ωB97X-D3(BJ) predicts that the activated complex in the gas-phase protolytic reaction between SiCl4 and PH3 that yields PH2SiCl3 and HCl (reaction path with 2S+1 = 1) has an imaginary frequency magnitude of 942 cm^-1, a length of the extra chlorine-phosphorus bond connecting the two reaction partners of 2.81 Å, a Mayer bond order of the additional Cl–P bond between the two reactants of 0.25 and a Hirshfeld fragment charge (first reactant) of -0.33 e. r²SCAN predicts that interstitial N2 in an amorphous In–Ga–Zn oxide with atomic ratio In:Ga:Zn = 2:1:2 (charge: 0, species: N2 molecule, metal–N bonds: none) (remark: a learned potential made the glass) has a length of the N-N bond of 1.096 Å, a highest local vibrational mode frequency of the defect (harmonic, frozen host) of 2368 cm^-1 and an average Bader effective charge of the N in question of -0.04 e. HSE06 (partly with r2SCAN force constants) + T-matrix and Boltzmann transport gives N on Te's site in ZnTe [F-43m] (charge -1, no free-carrier scattering, 1e20 defects/cm³) (remark: the same calculation in r2SCAN missed its lab check on dopants that give free carriers; the defect's scattering is probably a little low) a mode-averaged phonon-defect scattering rate at ν = 0.5 THz of 0.12 ns⁻¹, a mode-averaged phonon-defect scattering rate at ν = 1 THz of 2.9 ns⁻¹, a mode-averaged phonon-defect scattering rate at ν = 1.5 THz of 28 ns⁻¹ and a mode-averaged phonon-defect scattering rate at ν = 2 THz of 96 ns⁻¹. ωB97X-D3(BJ) gives the oxidative addition Ru(tmm)(CO)2(g) + PH3(g) → RuH(PH2)(tmm)(CO)2(g) (tmm: trimethylenemethane) (remark: a species has a lower, rearranged form; a species is a high-lying triplet, not what would really form) an entropy of reaction at 298 K and 1 bar of -126.4 J/(mol K) and a vibrational zero-point term in ΔrH of -3.8 kJ mol⁻¹. HSE06 on r2SCAN+rVV10 geometries predicts that antipolar orthorhombic (Pbca) HfO2 with Sr on 6.25% of the cation sites and compensating vacancies on 3.12% of the O sites, with the dopants filling adjacent cation planes in turn, normal to the polar phase's c axis (stress-free, Hf30Sr2O62 cell) (remark: not checked against measurements) has a total energy difference with respect to the polar Pca2_1 polymorph of -5.8 meV per formula unit. B3LYP-D4/C-PCM predicts that the intermediate in the aqueous oxidation of the Si-Si bond of SiH2-Si on an edge of a ten-atom cage cut from silicon and capped with H, as on a (100) face (a cluster model of silicon) by ClO⁻ (3 further explicit waters, etchant at 1 mol/L, multistep oxidation; at this point: adduct) has a Si–Si_LG distance (LG: leaving group) of 2.370 Å, a Si–O distance to the incoming group of 1.981 Å and an angle subtended at the central atom by the added group and the leaving group of 83 °. r2SCAN+rVV10 on rev-vdW-DF2 geometries gives an ordered monolayer of the silanetriol C6H8O3Si (O-H* + R-Si(OH)3 → O-Si(OH)2R* + H2O, R = phenyl) on α-quartz SiO2(10-10) with 7.6 vicinal silanols per nm² (packing density 3.82 molecules/nm², 2 per supercell) (remark: not checked against measurements; the silanes aren't cross-linked) a reaction energy per molecule relative to the uncoated surface and gas-phase molecules (negative = favorable) of -0.78 eV. r2SCAN ΔSCF on r2SCAN+rVV10 geometries gives an F atom (in FN; bonded to N) of reacted NF3 (split into FN (on Pt) and 2 × F (on Pt)) on bare Pt(111) (coverage 0.94 per nm²) (remark: its lab check passed, but had no case like this; other products may be lower) a F 1s BE (vs. EF, one-point calibration to experiment) of 684.77 eV. r2SCAN on r2SCAN+rVV10 geometries gives reacted HfCp(NMe2)3 (split into C11H22HfN3 (on N and Si) and H (on N)) on clean (0001) surface of β-Si3N4 (θ = 0.67 nm⁻²) (remark: the surface is metastable, as it has a lower form; other products may be lower) an adsorbate-induced vacuum level shift relative to the adsorbate-free surface of -1.59 eV. ωB97X-D3(BJ) predicts that an intermediate of the gas-phase ligand exchange W((CH3)3CN)2(N(CH3)2)2 + AlH3 → WH((CH3)3CN)2(N(CH3)2) + AlH2(N(CH3)2) (singlet state, old and new bonds both present) has a W–N separation for the bond that undergoes scission in the reaction of 2.17 Å, a Mayer bond order of the reaction's scissile W–N bond of 0.57, an Al–H separation for the bond that undergoes scission in the reaction of 1.66 Å, a Mayer bond order of the reaction's scissile Al–H bond of 0.61, a d(W–H) for the bond formed by the reaction of 2.09 Å and a Mayer bond index of the W-H bond that the reaction creates of 0.31. HSE gives Li on Al's site next to S on N's site in wurtzite AlN [P63mc] (charge +1, spin 1, about Cs symmetry, nucleus: Li with 4 N at 1.87 to 2.34 Å, 1 S at 2.27 Å and 1 Al at 2.55 Å, part of the defect, 2.1 Å from the atom with the most spin) a ⁷Li isotropic hyperfine coupling constant of 10.1 MHz, a ⁷Li dipolar hyperfine coupling T (A∥ = a_iso + 2T) of 2.04 MHz, a ⁷Li quadrupolar coupling constant CQ of 0.31 MHz, a quadrupole asymmetry parameter of 0.06, an atomic spin population (Voronoi partitioning) of 0.063 electrons and a PAW-sphere s spin population of the atom of 0.002 electrons. optB88-vdW//rev-vdW-DF2 predicts that the reaction Rh(acac)(cod)* → Rh(acac)* + cod* on Rh(211) precovered with 7.9 O per nm² (1.78 nm² cell, acac: acetylacetonate, cod: 1,5-cyclooctadiene) (remark: the same calculation in rev-vdW-DF2 missed its lab check on clean surfaces' barriers; the surface itself rearranges; the clean surface was searched harder than the layer; DFT didn't follow the whole path; it binds differently on the clean surface) has a TS energy shift, covered minus clean surface, gas-referenced of 2.28 eV. r²SCAN gives an O atom (bonded to 1 In and 2 Ga; 3.16 Å from the defect) at an O vacancy holding two H (charge 0; as two H on metals; the missing O was bonded to 1 In, 2 Ga and 1 Zn; nearest metals Ga at 2.0 Å, Ga at 2.2 Å, In at 2.3 Å, Zn at 2.8 Å and Ga at 3.4 Å) in amorphous oxide with a metal composition of In:Ga:Zn = 2:3:1 (remark: not checked against measurements; a learned potential made the glass; with the core hole its sign may differ) an O 1s binding energy shift in the initial-state approximation, relative to the O mean in the pristine film of -0.24 eV and an initial-state contribution to the O 1s binding energy shift, referenced to the same atom with no defect present of -0.17 eV. DD-r2SCAN predicts that a Br dopant on an O site in wurtzite ZnO [P6_3mc, hexagonal] (energetically preferred configuration in each charge state) (remark: not checked against measurements) has a relaxation volume ΔV_rel of the +1 charge state, Fermi energy at the valence band edge of 17.3 Å3, a ΔV_rel (q = +1, EF = EC) of 19.8 Å3, a slope of defect formation energy vs. (001) biaxial tensile strain, charge state +1, Fermi level at VBM of -180 meV/% and a dE^f/dε under [100] uniaxial tension, charge state +1, EF = EV of -49 meV/%. PBEsol on r2SCAN geometries predicts that an added Al atom in a-Ti35Al15N50 (geometry-optimized from the largest cavities, site average) (remark: not checked against measurements; a learned potential made the glass) has a solution energy with respect to elemental bulk Al of 0.05 eV. r2SCAN on HSE06 geometries gives a Be dopant on a Ga site in monoclinic Ga2O3 (charge state +1, S = 1, Ga site with 4 O neighbors at 1.84 Å on average, approximate C1 symmetry) (remark: a lower, rearranged state exists) a N↑ − N↓ summed over all Be atoms of -0.02 electrons, a N↑ − N↓ summed over all Ga atoms of -0.04 electrons and a N↑ − N↓ summed over all O atoms of 2.06 electrons.